We ran r²SCAN on Ga12Pt6Ba (R-3m) and found that its avg. Bader vol. (Ba) is 25.9 Å³, its avg. Bader vol. (Pt) is 22.1 Å³ and its avg. Bader vol. (Ga) is 14.5 Å³.
We ran r2SCAN+U+rVV10 on VNpTlBr6 (P-31c) and found that its atomic volume is 34.4 Å³ per atom.
We ran r²SCAN on cesium selenide (Fdd2) and found that its r2SCAN E_g w/o SOC is 2.42 eV.
We ran r²SCAN on Bi2IrRhHf2 (Pm) and found that its closest Rh–Bi contact distance is 2.74 Å, its closest Hf–Ir contact distance is 2.75 Å, its closest Hf–Rh contact distance is 2.76 Å and its closest Ir–Bi contact distance is 2.77 Å.
We ran r²SCAN on KZn2(BO3)Cl2 (R32) and found that its shear modulus is 14.6 GPa, its tensile modulus is 38.3 GPa, its Poisson's ratio ν is 0.31, its density ρ is 2.67 g/cc, its K is 27.0 GPa and its universal elastic anisotropy index is 3.8.
When AuPdV (C2/c) is calculated with r²SCAN, the Fermi-level DOS including spin-orbit effects is 0.34 per eV per atom.
We ran r2SCAN+rVV10 on LiCs2Cl3 (C2/c) and found that its m*_DOS (electrons) is 0.43 m_0, its effective density of states in the conduction band at room temperature is 7e+18 per cm³, its splitting between the lowest and second-lowest conduction bands is 0.44 eV, its hole mass is 4.0 m_0, its hole DOS effective mass is 9.1 m_0 and its 300 K effective density of valence-band states N_V is 6.9e+20 per cm³.
When Li2MnSnCl6 (R3) is calculated with HSE, the theoretical bandgap is 4.24 eV.
We ran r²SCAN on PuNa3S4 (P2/c) and found that its site-resolved magnetic moment (Pu) is 3.54 Bohr magnetons.
When ScZr4Ru (C2/m) is calculated with r²SCAN, the imaginary part of the interband dielectric function at 3 eV is 18 and the imaginary part of the interband dielectric function at 5 eV is 8.7.
We ran r²SCAN on Zr4SiC2P (P-6m2) and found that its ρλ figure of merit along the worst transport axis is 54.7 ×10⁻¹⁶ Ω m².
We ran r2SCAN+U on Pb2Mn3(HPO4)2(PO4)2 (P21/c) and found that its absolute local spin moment on Mn including SOC is 4.24 Bohr magnetons.